r2SCAN shifted to the HSE06 gap predicts that HfMg6S8 in Fm-3m has an onset of direct absorption at 10 per μm of 3.72 eV, a direct absorption at 589 nm of 0.00 per μm and an efficiency of an ideal solar cell 0.5 μm thick by direct absorption of 1.6 %.
DFT-r2SCAN predicts that Ca5Pd2Pt in I4/mcm has an absorption of a small sphere in water (400 to 700 nm) of 31 μm²/μm³ and an absorption of a small sphere in water (700 to 1350 nm) of 7.0 μm²/μm³.